a-InGaZnO4, O atom (bonded to 2 In, 1 Ga and 1 Zn at 1.94 to 2.32 Å), defect-free, quenched sample 1 / HSE06 on r2SCAN geometries (remark: such values missed their lab check; a learned potential made the glass) / oxygen-17 quadrupolar coupling C_Q -3.33 MHz